Relaxed structures from a DFT study of La on Al's site in Ga3AlAs4 (P-43m)

They can include metastable forms and reference structures, such as a clean host or a free molecule. Learned potentials proposed many of the starting structures, and made any amorphous part.

A periodic cell (Al5As24Ga18La), relaxed in r2SCAN with forces of up to 0.20 eV/Å left:
48
Lattice="-5.6712 -5.6712 5.6712 -5.6712 5.6712 5.6712 -5.6712 0 -11.3425" pbc="T T T"
As -9.904 -1.468 -7.103
As -7.068 1.33 -7.098
Al -5.639 -0.019 -5.699
Ga -8.442 2.7 -5.634
Ga -8.431 -2.76 -5.53
As -12.599 4.371 -4.405
As -4.31 1.432 -4.292
As -7.021 -1.353 -4.186
As -9.947 1.38 -4.234
As -9.73 -4.079 -3.881
Ga -14.087 -0.133 -2.903
Ga -2.952 -0.039 -2.905
Ga -11.391 2.876 -2.894
Ga -5.679 -2.855 -2.786
Ga -8.539 -0.003 -2.807
Ga -5.7 2.851 -2.843
Ga -11.366 -2.778 -2.709
As -4.255 -1.459 -1.4
As -12.806 1.425 -1.405
As -7.107 1.431 -1.435
As -9.923 4.193 -1.392
As -7.074 -4.236 -1.322
As -9.966 -1.344 -1.338
La -16.363 0.643 -0.64
Al -5.681 -0.002 -0.081
Ga -8.552 -2.818 0.01
Al -11.375 0.059 0.049
Ga -8.502 2.811 0.029
As -12.788 -1.411 1.416
As -7.143 -1.331 1.352
As -4.272 1.332 1.364
As -7.094 4.244 1.44
As -9.944 1.434 1.458
Ga -2.775 -0.078 2.748
Ga -5.796 -2.747 2.753
Ga -5.71 2.699 2.764
Ga -8.552 -0.006 2.864
Ga -14.106 -0.045 2.976
As -7.438 -4.057 4.047
As -4.065 3.886 4.063
As -10.02 -1.359 4.272
As -7.113 1.376 4.269
Al -5.631 -0.017 5.626
Ga -8.643 -2.778 5.68
Al -11.35 0.043 5.746
Ga -8.434 2.873 5.729
As -7.021 -1.483 7.013
As -9.911 1.423 7.16

A periodic cell (Al5As24Ga18La, charge +2), relaxed in r2SCAN with forces of up to 0.21 eV/Å left:
48
Lattice="-5.6712 -5.6712 5.6712 -5.6712 5.6712 5.6712 -5.6712 0 -11.3425" pbc="T T T"
Ga -8.536 0.009 -8.364
As -7.061 1.438 -7.071
As -9.936 -1.429 -6.993
As -9.958 4.264 -7.022
Al -5.694 -0.038 -5.687
Ga -8.509 2.848 -5.66
Ga -8.489 -2.884 -5.608
Al -11.366 0.016 -5.613
As -9.96 -4.29 -4.265
As -12.753 -1.419 -4.216
As -7.056 -1.441 -4.232
As -9.872 1.376 -4.245
As -13.002 3.792 -3.797
Ga -2.878 -0.025 -2.995
Ga -11.281 -2.84 -2.83
Ga -14.19 -0.044 -2.775
Ga -8.453 -0.022 -2.829
Ga -11.164 2.662 -2.653
As -7.089 -4.222 -1.458
As -9.905 -1.394 -1.423
As -4.165 -1.399 -1.407
As -7.045 1.425 -1.439
As -9.87 4.261 -1.379
As -12.768 1.336 -1.33
Ga -8.491 -2.82 -0.053
Al -5.619 0.041 -0.049
La -0.895 0.036 -0.007
Ga -8.457 2.816 -0.003
Al -11.312 -0.046 0.052
As -9.954 -4.223 1.337
As -7.073 -1.356 1.331
As -12.76 -1.428 1.433
As -9.879 1.419 1.406
As -4.159 1.388 1.386
As -7.028 4.226 1.406
Ga -5.504 -2.691 2.688
Ga -11.334 -2.826 2.814
Ga -14.183 0.008 2.81
Ga -8.465 0.022 2.813
Ga -11.288 2.818 2.819
Ga -5.568 2.845 2.842
As -7.399 -3.766 3.757
As -9.963 -1.333 4.207
As -7.019 1.403 4.223
Al -11.406 0.024 5.632
Ga -8.514 2.703 5.638
Ga -8.578 -2.67 5.675
As -9.927 1.343 7.08

A periodic cell (Al5As24Ga18La, charge -2), relaxed in r2SCAN:
48
Lattice="-5.6712 -5.6712 5.6712 -5.6712 5.6712 5.6712 -5.6712 0 -11.3425" pbc="T T T"
As -7.034 1.373 -7.215
As -10.038 4.326 -6.967
Ga -8.483 2.83 -5.797
Ga -8.455 -2.739 -5.661
Al -5.594 0.037 -5.743
Al -11.338 0.023 -5.634
La -11.469 -5.017 -4.989
As -6.968 -1.328 -4.284
As -9.892 1.436 -4.256
As -12.837 3.979 -4.141
As -9.277 -3.704 -3.626
Ga -2.856 -0.024 -2.954
Ga -8.47 -0.004 -2.864
Ga -14.245 -0.089 -2.766
Ga -5.708 -2.836 -2.735
Ga -11.257 -2.622 -2.746
Ga -11.38 2.69 -2.69
As -4.204 -1.399 -1.425
As -7.053 1.426 -1.437
As -9.915 4.162 -1.382
As -9.88 -1.277 -1.286
As -12.82 1.309 -1.308
Ga -8.371 -2.838 -0.057
Al -5.61 0.049 -0.037
Ga -8.481 2.801 0.022
Al -11.349 0.033 0.139
As -9.88 -4.215 1.33
As -12.715 -1.517 1.396
As -7.053 -1.321 1.362
As -4.187 1.425 1.398
As -7.038 4.225 1.39
As -9.916 1.46 1.501
Ga -14.903 -0.621 2.065
Ga -5.672 -2.781 2.725
Ga -11.293 -2.855 2.819
Ga -2.856 -0.129 2.814
Ga -8.481 0.011 2.843
Ga -5.596 2.879 2.866
As -7.158 -4.176 3.999
As -9.951 -1.365 4.249
As -12.814 1.32 4.187
As -7.051 1.421 4.245
As -4.303 -1.419 4.272
Ga -8.507 -2.829 5.544
Al -11.381 0.076 5.662
Ga -8.544 2.756 5.664
As -7.104 -1.413 7.076
As -9.929 1.358 7.108

A periodic cell (Al5As24Ga18La, charge -4), relaxed in r2SCAN:
48
Lattice="-5.6712 -5.6712 5.6712 -5.6712 5.6712 5.6712 -5.6712 0 -11.3425" pbc="T T T"
As -7.046 1.423 -7.234
Ga -8.501 2.796 -5.807
Ga -8.89 -2.966 -5.731
Al -5.679 0.03 -5.747
La -10.754 -5.216 -4.843
As -7.172 -1.393 -4.424
As -9.94 1.418 -4.307
As -9.046 -3.722 -3.238
Ga -11.368 -2.746 -3.028
Ga -5.804 -2.779 -2.876
Ga -8.512 -0.01 -2.901
Ga -11.441 2.753 -2.853
Ga -5.611 2.757 -2.9
Ga -14.214 0.012 -2.794
Ga -2.763 0.03 -2.806
As -4.293 -1.415 -1.459
As -7.095 1.415 -1.461
As -10.002 -1.33 -1.429
As -12.824 1.423 -1.353
As -9.971 4.147 -1.404
Ga -8.533 -2.851 -0.128
Al -11.381 0.04 0.019
Al -5.68 0.02 -0.038
Ga -8.537 2.774 0.01
As -9.863 -4.31 1.349
As -7.154 -1.369 1.339
As -4.241 1.456 1.325
As -12.699 -1.536 1.358
As -7.093 4.201 1.412
As -9.987 1.435 1.464
Ga -2.857 -0.008 2.74
Ga -5.785 -2.77 2.82
Ga -8.537 0.014 2.813
Ga -5.631 2.827 2.826
Ga -13.999 -0.282 2.981
As -4.33 -1.297 4.143
As -9.939 -1.426 4.212
As -7.128 1.454 4.221
As -6.981 -4.285 4.313
As -12.63 1.331 4.349
As -4.297 4.274 4.265
Ga -8.466 -2.827 5.566
Al -5.716 0.039 5.618
Al -11.276 -0.065 5.75
Ga -8.606 2.796 5.668
As -7.189 -1.294 7.022
As -7.177 4.157 7.059
As -9.994 1.431 7.156

A periodic cell (Al5As24Ga18La, charge -3, atomic moments summing to 0.4 μB), relaxed in r2SCAN:
48
Lattice="-5.6712 -5.6712 5.6712 -5.6712 5.6712 5.6712 -5.6712 0 -11.3425" pbc="T T T"
As -7.034 1.364 -7.232
As -10.033 4.347 -6.962
Ga -8.476 2.826 -5.817
Al -11.339 0.033 -5.658
Al -5.618 0.032 -5.748
Ga -8.518 -2.804 -5.642
La -11.43 -4.956 -4.934
As -6.996 -1.348 -4.304
As -9.901 1.444 -4.27
As -12.831 4.018 -4.172
As -9.185 -3.739 -3.527
Ga -8.479 -0.002 -2.882
Ga -2.849 -0.018 -2.95
Ga -11.242 -2.653 -2.775
Ga -14.224 -0.095 -2.765
Ga -5.722 -2.821 -2.736
Ga -11.4 2.704 -2.708
As -4.208 -1.398 -1.423
As -7.062 1.418 -1.441
As -9.929 4.156 -1.383
As -9.882 -1.29 -1.299
As -12.818 1.313 -1.308
Ga -8.378 -2.839 -0.045
Al -5.613 0.049 -0.031
Ga -8.492 2.791 0.014
Al -11.348 0.027 0.128
As -9.896 -4.228 1.328
As -12.712 -1.528 1.386
As -7.061 -1.319 1.372
As -4.188 1.443 1.388
As -7.046 4.218 1.384
As -9.93 1.468 1.496
Ga -14.9 -0.628 2.07
Ga -5.673 -2.78 2.738
Ga -11.292 -2.866 2.815
Ga -2.873 -0.127 2.796
Ga -8.49 0.022 2.838
Ga -5.596 2.896 2.868
As -7.148 -4.19 4.028
As -9.951 -1.362 4.239
As -12.785 1.325 4.225
As -7.051 1.428 4.233
As -4.299 -1.412 4.272
Ga -8.497 -2.803 5.54
Al -11.359 0.062 5.682
Ga -8.544 2.753 5.668
As -7.092 -1.393 7.057
As -9.923 1.347 7.124

A periodic cell (Al5As24Ga18La, charge -1, atomic moments summing to 0.4 μB), relaxed in r2SCAN with forces of up to 0.19 eV/Å left:
48
Lattice="-5.6712 -5.6712 5.6712 -5.6712 5.6712 5.6712 -5.6712 0 -11.3425" pbc="T T T"
As -9.907 -1.436 -7.098
As -7.082 1.328 -7.103
La -10.562 -4.834 -6.442
Al -5.652 -0.02 -5.712
Ga -8.452 2.719 -5.648
Ga -8.433 -2.761 -5.513
As -12.578 4.413 -4.429
As -4.321 1.428 -4.307
As -7.025 -1.35 -4.183
As -9.952 1.399 -4.236
As -9.721 -4.126 -3.867
Ga -14.074 -0.182 -2.909
Ga -2.972 -0.048 -2.908
Ga -11.419 2.89 -2.902
Ga -8.549 0.011 -2.812
Ga -5.698 2.836 -2.846
Ga -11.35 -2.8 -2.715
As -4.265 -1.474 -1.394
As -12.799 1.405 -1.405
As -7.106 1.427 -1.432
As -9.939 4.166 -1.38
As -7.062 -4.238 -1.31
As -9.958 -1.353 -1.343
Al -5.679 -0.004 -0.072
Ga -8.552 -2.831 0.01
Al -11.376 0.046 0.048
Ga -8.505 2.795 0.035
As -12.789 -1.42 1.422
As -7.15 -1.331 1.356
As -4.275 1.333 1.37
As -7.096 4.236 1.441
As -9.947 1.426 1.461
Ga -2.773 -0.091 2.737
Ga -5.818 -2.743 2.76
Ga -5.705 2.708 2.778
Ga -8.552 -0.001 2.88
Ga -11.355 2.804 2.888
Ga -14.106 -0.063 3.009
As -7.45 -4.104 4.052
As -4.113 3.939 4.104
As -10.021 -1.37 4.27
As -7.121 1.39 4.279
Al -5.634 -0.007 5.629
Ga -8.638 -2.791 5.667
Al -11.341 0.037 5.755
Ga -8.434 2.89 5.755
As -7.005 -1.498 6.999
As -9.907 1.405 7.165

A periodic cell (Al5As24Ga18La, charge +1, atomic moments summing to 0.6 μB), relaxed in r2SCAN with forces of up to 0.19 eV/Å left:
48
Lattice="-5.6712 -5.6712 5.6712 -5.6712 5.6712 5.6712 -5.6712 0 -11.3425" pbc="T T T"
As -7.133 1.383 -7.127
Ga -8.382 -2.786 -5.703
Al -5.677 0.015 -5.734
Ga -8.547 2.819 -5.698
La -11.405 -4.982 -5.501
As -9.928 1.38 -4.266
As -7.018 -1.382 -4.247
As -9.448 -3.905 -3.783
Ga -2.963 -0.122 -2.994
Ga -8.505 -0.014 -2.86
Ga -5.674 2.804 -2.868
Ga -14.177 -0.094 -2.819
Ga -11.351 2.772 -2.836
Ga -11.354 -2.759 -2.707
As -7.094 1.409 -1.456
As -4.258 -1.444 -1.411
As -9.913 -1.347 -1.352
As -12.75 1.355 -1.414
As -9.945 4.198 -1.408
Al -5.666 0.025 -0.054
Ga -8.494 -2.828 -0.003
Ga -8.509 2.783 -0.012
Al -11.342 0.025 0.07
As -9.968 -4.251 1.327
As -12.758 -1.459 1.395
As -7.083 -1.368 1.36
As -4.254 1.383 1.41
As -7.084 4.192 1.39
As -9.914 1.416 1.452
Ga -5.658 -2.811 2.716
Ga -2.862 -0.1 2.813
Ga -8.497 -0.022 2.839
Ga -5.662 2.81 2.845
Ga -11.34 2.812 2.861
Ga -14.058 -0.138 2.964
As -7.443 -4.043 3.844
As -9.988 -1.387 4.223
As -7.081 1.379 4.244
As -4.289 -1.484 4.274
As -12.714 1.408 4.326
As -4.294 4.243 4.272
Ga -8.613 -2.813 5.626
Al -11.339 -0.011 5.72
Al -5.678 -0.022 5.67
Ga -8.51 2.776 5.654
As -7.074 -1.491 7.05
As -9.89 1.365 7.1
As -7.121 4.136 7.107

A periodic cell (Al5As24Ga18La, charge +2), relaxed in HSE06:
48
Lattice="-5.6712 -5.6712 5.6712 -5.6712 5.6712 5.6712 -5.6712 0 -11.3425" pbc="T T T"
Ga -8.529 0.023 -8.368
As -7.045 1.441 -7.065
As -9.926 -1.434 -7.003
As -9.972 4.281 -7.005
Al -5.68 -0.035 -5.68
Ga -8.512 2.852 -5.668
Ga -8.494 -2.886 -5.598
Al -11.358 0.013 -5.623
As -9.976 -4.31 -4.287
As -9.874 1.378 -4.253
As -12.74 -1.417 -4.213
As -7.054 -1.437 -4.234
As -13.011 3.794 -3.801
Ga -2.873 -0.038 -2.996
Ga -11.268 -2.844 -2.834
Ga -14.188 -0.05 -2.764
Ga -8.462 -0.025 -2.83
Ga -11.174 2.658 -2.653
As -7.085 -4.231 -1.455
As -9.911 -1.394 -1.414
As -4.167 -1.399 -1.406
As -7.057 1.42 -1.435
As -9.873 4.264 -1.385
As -12.771 1.338 -1.323
Ga -8.485 -2.82 -0.051
Al -5.622 0.037 -0.054
La -0.9 0.035 -0.012
Ga -8.462 2.82 -0.001
Al -11.318 -0.044 0.057
As -9.945 -4.216 1.348
As -7.077 -1.349 1.332
As -12.767 -1.429 1.433
As -9.889 1.422 1.407
As -4.164 1.382 1.381
As -7.016 4.22 1.405
Ga -5.51 -2.685 2.679
Ga -11.346 -2.829 2.819
Ga -14.19 0.015 2.804
Ga -8.471 0.025 2.813
Ga -11.291 2.823 2.825
Ga -5.553 2.847 2.845
As -7.406 -3.762 3.753
As -9.959 -1.343 4.207
As -7.01 1.401 4.214
Al -11.392 0.025 5.637
Ga -8.509 2.703 5.625
Ga -8.575 -2.671 5.687
As -9.913 1.345 7.089

A periodic cell (Al5As24Ga18La, charge +1, net moment 1 μB), relaxed in HSE06:
48
Lattice="-5.6712 -5.6712 5.6712 -5.6712 5.6712 5.6712 -5.6712 0 -11.3425" pbc="T T T"
As -7.133 1.368 -7.129
Ga -8.384 -2.788 -5.711
Al -5.676 0.011 -5.732
Ga -8.539 2.82 -5.707
La -11.396 -5.012 -5.514
As -9.925 1.391 -4.272
As -4.3 1.419 -4.337
As -7.026 -1.383 -4.249
As -9.456 -3.91 -3.792
Ga -2.958 -0.113 -2.982
Ga -8.508 -0.006 -2.861
Ga -5.672 2.808 -2.86
Ga -14.184 -0.099 -2.817
Ga -11.35 2.77 -2.833
Ga -11.366 -2.766 -2.711
As -7.094 1.409 -1.451
As -9.913 -1.355 -1.363
As -4.258 -1.448 -1.41
As -12.75 1.345 -1.415
As -9.945 4.201 -1.41
Al -5.667 0.019 -0.054
Ga -8.5 -2.832 -0.002
Ga -8.507 2.791 -0.01
Al -11.343 0.013 0.065
As -12.759 -1.462 1.396
As -7.085 -1.371 1.363
As -9.914 1.412 1.441
As -4.255 1.376 1.409
As -7.083 4.198 1.396
Ga -5.652 -2.806 2.719
Ga -2.864 -0.106 2.81
Ga -8.494 -0.013 2.84
Ga -11.336 2.815 2.848
Ga -5.658 2.813 2.843
Ga -14.051 -0.13 2.97
As -7.438 -4.032 3.854
As -9.982 -1.383 4.225
As -7.078 1.389 4.249
As -4.291 -1.473 4.279
As -12.709 1.418 4.322
As -4.301 4.243 4.28
Ga -8.614 -2.806 5.636
Al -11.344 -0.013 5.715
Al -5.679 -0.017 5.674
Ga -8.513 2.778 5.663
As -7.074 -1.482 7.051
As -9.898 1.356 7.1
As -7.112 4.137 7.105

A periodic cell (Al5As24Ga18La), relaxed in HSE06:
48
Lattice="-5.6712 -5.6712 5.6712 -5.6712 5.6712 5.6712 -5.6712 0 -11.3425" pbc="T T T"
As -9.9 -1.474 -7.108
As -7.073 1.32 -7.108
La -10.725 -5.055 -6.279
Al -5.641 -0.019 -5.704
Ga -8.44 2.699 -5.639
Ga -8.436 -2.764 -5.538
As -12.578 4.389 -4.427
As -4.31 1.429 -4.294
As -7.025 -1.35 -4.193
As -9.957 1.392 -4.235
As -9.729 -4.073 -3.881
Ga -14.091 -0.134 -2.896
Ga -2.948 -0.043 -2.91
Ga -11.414 2.881 -2.9
Ga -5.679 -2.853 -2.79
Ga -8.542 0.005 -2.809
Ga -11.373 -2.774 -2.708
As -4.245 -1.466 -1.398
As -12.816 1.423 -1.407
As -7.103 1.429 -1.434
As -9.934 4.191 -1.405
As -7.071 -4.238 -1.322
As -9.965 -1.34 -1.335
Al -5.676 -0.006 -0.082
Ga -8.547 -2.815 0.013
Al -11.381 0.062 0.048
Ga -8.506 2.816 0.019
As -12.785 -1.413 1.413
As -7.135 -1.328 1.358
As -4.266 1.322 1.367
As -7.09 4.239 1.433
As -9.941 1.433 1.453
Ga -2.767 -0.098 2.738
Ga -11.367 -2.82 2.829
Ga -5.79 -2.754 2.76
Ga -5.711 2.695 2.762
Ga -8.546 0.003 2.869
Ga -14.105 -0.047 2.973
As -7.44 -4.056 4.046
As -4.07 3.887 4.065
As -10.02 -1.354 4.276
As -7.113 1.388 4.285
Al -5.625 -0.019 5.622
Ga -8.642 -2.777 5.686
Al -11.346 0.048 5.754
Ga -8.431 2.881 5.751
As -7.019 -1.474 7.011
As -9.905 1.421 7.174

A periodic cell (Al5As24Ga18La, charge -2), relaxed in HSE06:
48
Lattice="-5.6712 -5.6712 5.6712 -5.6712 5.6712 5.6712 -5.6712 0 -11.3425" pbc="T T T"
As -7.034 1.375 -7.224
As -10.042 4.326 -6.951
Ga -8.475 2.831 -5.795
Ga -8.446 -2.736 -5.658
Al -5.598 0.048 -5.741
Al -11.34 0.023 -5.628
La -11.46 -5.016 -4.991
As -6.961 -1.329 -4.282
As -9.896 1.444 -4.258
As -12.831 3.982 -4.138
As -9.268 -3.709 -3.619
Ga -2.864 -0.034 -2.961
Ga -8.474 -0.004 -2.873
Ga -5.718 -2.841 -2.728
Ga -11.257 -2.625 -2.747
Ga -11.376 2.692 -2.684
As -4.217 -1.396 -1.418
As -7.059 1.417 -1.436
As -9.918 4.173 -1.376
As -9.876 -1.275 -1.291
As -12.823 1.302 -1.309
Ga -8.371 -2.847 -0.071
Al -5.612 0.057 -0.028
Ga -8.481 2.802 0.019
Al -11.342 0.038 0.137
As -9.879 -4.209 1.333
As -12.705 -1.51 1.392
As -7.059 -1.326 1.353
As -4.178 1.43 1.405
As -7.032 4.222 1.387
As -9.917 1.47 1.501
Ga -14.896 -0.633 2.068
Ga -5.673 -2.777 2.723
Ga -11.298 -2.86 2.822
Ga -2.856 -0.128 2.819
Ga -8.488 0.01 2.837
Ga -5.593 2.878 2.867
As -7.17 -4.178 3.989
As -9.953 -1.366 4.249
As -12.825 1.296 4.175
As -7.05 1.412 4.238
As -4.305 -1.421 4.278
Ga -8.503 -2.823 5.548
Al -11.381 0.081 5.662
Ga -8.537 2.76 5.656
As -7.106 -1.414 7.083
As -9.923 1.366 7.105
Ga -8.58 -0.091 8.579

A periodic cell (Al5As24Ga18La, charge -4), relaxed in HSE06:
48
Lattice="-5.6712 -5.6712 5.6712 -5.6712 5.6712 5.6712 -5.6712 0 -11.3425" pbc="T T T"
As -7.049 1.431 -7.228
Ga -8.509 2.802 -5.803
Ga -8.898 -2.964 -5.743
Al -5.685 0.033 -5.743
La -10.744 -5.216 -4.851
As -7.177 -1.407 -4.434
As -9.937 1.418 -4.299
As -9.047 -3.703 -3.243
Ga -11.375 -2.745 -3.027
Ga -5.806 -2.78 -2.881
Ga -8.512 -0.027 -2.903
Ga -11.437 2.762 -2.853
Ga -5.614 2.757 -2.899
Ga -14.218 0.013 -2.784
Ga -2.765 0.028 -2.803
As -4.302 -1.411 -1.46
As -7.096 1.407 -1.463
As -10.004 -1.339 -1.427
As -12.819 1.431 -1.352
As -9.973 4.149 -1.392
Ga -8.537 -2.856 -0.13
Al -11.378 0.043 0.018
Al -5.685 0.019 -0.031
Ga -8.534 2.771 0.009
As -7.156 -1.382 1.34
As -4.243 1.459 1.326
As -9.862 -4.311 1.355
As -12.7 -1.531 1.358
As -7.097 4.21 1.404
As -9.985 1.437 1.465
Ga -2.843 -0.003 2.73
Ga -5.783 -2.774 2.831
Ga -8.535 0.012 2.812
Ga -5.64 2.83 2.822
Ga -14.005 -0.275 2.986
As -4.325 -1.285 4.136
As -9.933 -1.432 4.211
As -7.124 1.447 4.223
As -6.971 -4.306 4.319
As -12.63 1.33 4.347
As -4.313 4.275 4.269
Ga -8.456 -2.836 5.565
Al -5.71 0.037 5.625
Al -11.267 -0.062 5.749
Ga -8.605 2.798 5.66
As -7.194 -1.291 7.022
As -7.166 4.159 7.043
As -9.989 1.435 7.158

A periodic cell (Al5As24Ga18La, charge -3, net moment 1 μB), relaxed in HSE06:
48
Lattice="-5.6712 -5.6712 5.6712 -5.6712 5.6712 5.6712 -5.6712 0 -11.3425" pbc="T T T"
As -7.036 1.364 -7.24
As -10.035 4.35 -6.946
Ga -8.468 2.827 -5.815
Ga -8.52 -2.809 -5.651
Al -11.342 0.032 -5.653
Al -5.624 0.042 -5.742
La -11.402 -4.971 -4.954
As -7.002 -1.355 -4.307
As -9.901 1.451 -4.273
As -12.822 4.021 -4.177
As -9.188 -3.738 -3.525
Ga -2.859 -0.028 -2.956
Ga -8.479 0.002 -2.887
Ga -11.243 -2.656 -2.766
Ga -14.226 -0.1 -2.762
Ga -5.735 -2.826 -2.734
Ga -11.393 2.708 -2.706
As -4.223 -1.395 -1.417
As -7.065 1.414 -1.435
As -9.933 4.167 -1.372
As -9.876 -1.286 -1.3
As -12.816 1.308 -1.312
Ga -8.377 -2.846 -0.058
Al -5.614 0.058 -0.021
Ga -8.493 2.795 0.017
Al -11.34 0.035 0.127
As -9.895 -4.222 1.329
As -12.702 -1.521 1.382
As -7.065 -1.322 1.363
As -4.186 1.457 1.396
As -7.041 4.22 1.382
As -9.928 1.475 1.501
Ga -14.892 -0.639 2.081
Ga -5.678 -2.777 2.741
Ga -11.297 -2.869 2.818
Ga -2.872 -0.124 2.789
Ga -8.492 0.016 2.836
Ga -5.597 2.902 2.874
As -7.158 -4.201 4.019
As -9.956 -1.362 4.242
As -12.794 1.304 4.213
As -7.052 1.422 4.228
As -4.3 -1.407 4.272
Ga -8.492 -2.803 5.539
Al -11.357 0.071 5.683
Ga -8.542 2.756 5.662
As -7.09 -1.406 7.064
As -9.916 1.353 7.129

A periodic cell (Al5As24Ga18La, charge -1, net moment 1 μB), relaxed in HSE06:
48
Lattice="-5.6712 -5.6712 5.6712 -5.6712 5.6712 5.6712 -5.6712 0 -11.3425" pbc="T T T"
As -9.904 -1.463 -7.099
As -7.091 1.317 -7.117
La -10.58 -4.86 -6.422
Al -5.654 -0.016 -5.718
Ga -8.449 2.714 -5.647
Ga -8.428 -2.766 -5.507
As -12.549 4.441 -4.46
As -4.316 1.422 -4.311
As -7.021 -1.341 -4.182
As -9.97 1.412 -4.236
As -9.729 -4.124 -3.873
Ga -14.08 -0.188 -2.904
Ga -2.966 -0.05 -2.906
Ga -11.443 2.906 -2.911
Ga -8.555 0.021 -2.815
Ga -5.69 2.832 -2.845
Ga -11.357 -2.797 -2.714
As -4.256 -1.48 -1.388
As -12.815 1.41 -1.416
As -7.104 1.426 -1.431
As -9.949 4.166 -1.392
As -7.058 -4.248 -1.308
As -9.963 -1.344 -1.342
Al -5.673 -0.004 -0.072
Ga -8.549 -2.83 0.004
Al -11.392 0.052 0.044
Ga -8.51 2.799 0.029
As -12.786 -1.425 1.422
As -7.149 -1.325 1.354
As -4.266 1.322 1.378
As -7.095 4.235 1.436
As -9.949 1.423 1.455
Ga -2.764 -0.124 2.726
Ga -5.82 -2.748 2.759
Ga -5.707 2.707 2.777
Ga -8.546 0.011 2.883
Ga -11.356 2.802 2.888
Ga -14.108 -0.064 3.001
As -7.443 -4.104 4.058
As -4.118 3.937 4.113
As -10.018 -1.365 4.274
As -7.12 1.403 4.297
Al -5.627 -0.013 5.622
Ga -8.636 -2.792 5.674
Al -11.332 0.04 5.767
Ga -8.426 2.906 5.78
As -7.001 -1.49 6.996
As -9.898 1.411 7.181

A periodic cell (Al5As24Ga18La, charge +2), relaxed in DD-RSH-CAM:
48
Lattice="-5.6712 -5.6712 5.6712 -5.6712 5.6712 5.6712 -5.6712 0 -11.3425" pbc="T T T"
Ga -8.529 0.022 -8.362
As -7.042 1.443 -7.063
As -9.93 -1.431 -6.994
As -9.985 4.293 -6.992
Al -5.683 -0.035 -5.68
Ga -8.514 2.856 -5.67
Ga -8.495 -2.889 -5.597
Al -11.362 0.013 -5.619
As -9.987 -4.321 -4.3
As -9.875 1.375 -4.259
As -12.739 -1.415 -4.21
As -7.051 -1.438 -4.236
As -13.016 3.782 -3.791
Ga -2.871 -0.04 -2.999
Ga -11.265 -2.846 -2.837
Ga -14.191 -0.051 -2.759
Ga -8.461 -0.025 -2.831
Ga -11.167 2.654 -2.649
As -7.084 -4.231 -1.457
As -9.914 -1.39 -1.413
As -4.163 -1.394 -1.4
As -7.054 1.418 -1.434
As -9.874 4.271 -1.381
As -12.768 1.334 -1.319
Ga -8.485 -2.818 -0.051
Al -5.62 0.04 -0.055
La -0.926 0.034 -0.01
Ga -8.461 2.821 -0.001
Al -11.318 -0.045 0.059
As -9.948 -4.218 1.343
As -7.071 -1.345 1.327
As -12.765 -1.427 1.431
As -9.891 1.42 1.404
As -4.158 1.376 1.377
As -7.008 4.219 1.403
Ga -5.502 -2.682 2.674
Ga -11.344 -2.83 2.819
Ga -14.193 0.016 2.8
Ga -8.469 0.025 2.812
Ga -11.285 2.826 2.829
Ga -5.544 2.847 2.844
As -7.409 -3.754 3.744
As -9.963 -1.337 4.208
As -7.001 1.399 4.212
Al -11.396 0.026 5.634
Ga -8.507 2.697 5.623
Ga -8.574 -2.668 5.686
As -9.915 1.337 7.085

A periodic cell (Al5As24Ga18La, charge +1, net moment 1 μB), relaxed in DD-RSH-CAM:
48
Lattice="-5.6712 -5.6712 5.6712 -5.6712 5.6712 5.6712 -5.6712 0 -11.3425" pbc="T T T"
As -7.136 1.364 -7.131
Ga -8.383 -2.79 -5.712
Al -5.677 0.014 -5.735
Ga -8.541 2.821 -5.709
La -11.403 -4.993 -5.512
As -7.021 -1.379 -4.253
As -9.927 1.388 -4.276
As -4.301 1.416 -4.342
As -9.451 -3.907 -3.787
Ga -2.961 -0.12 -2.986
Ga -8.508 -0.008 -2.863
Ga -5.671 2.808 -2.862
Ga -14.181 -0.105 -2.815
Ga -11.349 2.768 -2.834
Ga -11.365 -2.766 -2.708
As -7.092 1.407 -1.451
As -4.261 -1.446 -1.404
As -9.916 -1.349 -1.358
As -12.747 1.339 -1.413
As -9.95 4.202 -1.407
Al -5.667 0.022 -0.054
Ga -8.498 -2.83 -0.004
Ga -8.508 2.79 -0.01
Al -11.343 0.016 0.068
As -12.757 -1.461 1.39
As -7.08 -1.368 1.36
As -9.916 1.411 1.442
As -4.257 1.372 1.409
As -7.077 4.197 1.392
Ga -5.646 -2.807 2.717
Ga -2.865 -0.112 2.81
Ga -8.493 -0.015 2.84
Ga -5.656 2.814 2.846
Ga -11.338 2.815 2.85
Ga -14.05 -0.134 2.97
As -7.447 -4.026 3.842
As -9.987 -1.379 4.227
As -4.295 -1.474 4.286
As -12.707 1.413 4.326
As -7.074 1.386 4.251
As -4.312 4.254 4.292
Ga -8.616 -2.807 5.638
Al -11.342 -0.012 5.717
Al -5.68 -0.017 5.675
Ga -8.511 2.777 5.662
As -7.07 -1.484 7.047
As -9.893 1.35 7.1
As -7.104 4.141 7.097

A periodic cell (Al5As24Ga18La), relaxed in DD-RSH-CAM:
48
Lattice="-5.6712 -5.6712 5.6712 -5.6712 5.6712 5.6712 -5.6712 0 -11.3425" pbc="T T T"
As -9.898 -1.477 -7.109
As -7.076 1.313 -7.105
La -10.72 -5.05 -6.283
Al -5.639 -0.019 -5.706
Ga -8.441 2.697 -5.634
Ga -8.433 -2.76 -5.534
As -12.563 4.402 -4.441
As -4.311 1.425 -4.296
As -7.018 -1.343 -4.192
As -9.964 1.388 -4.236
As -9.73 -4.074 -3.878
Ga -14.085 -0.138 -2.899
Ga -2.948 -0.049 -2.908
Ga -11.418 2.883 -2.903
Ga -5.681 -2.855 -2.788
Ga -8.545 0.003 -2.808
Ga -11.379 -2.776 -2.705
As -4.247 -1.47 -1.392
As -12.819 1.424 -1.406
As -7.1 1.428 -1.436
As -9.939 4.187 -1.402
As -7.072 -4.242 -1.317
As -9.974 -1.336 -1.331
Al -5.675 -0.005 -0.088
Ga -8.549 -2.813 0.013
Al -11.383 0.068 0.047
Ga -8.503 2.814 0.02
As -12.783 -1.408 1.407
As -7.135 -1.32 1.351
As -4.272 1.315 1.367
As -7.085 4.244 1.431
As -9.943 1.432 1.452
Ga -2.764 -0.102 2.733
Ga -11.365 -2.818 2.827
Ga -5.792 -2.749 2.757
Ga -5.715 2.693 2.764
Ga -8.548 0.001 2.872
Ga -14.106 -0.053 2.975
As -7.441 -4.056 4.046
As -4.069 3.887 4.064
As -10.025 -1.352 4.283
As -7.114 1.383 4.291
Al -5.62 -0.02 5.616
Ga -8.644 -2.778 5.691
Al -11.343 0.053 5.758
Ga -8.427 2.882 5.757
As -7.009 -1.475 7.001
As -9.904 1.421 7.179
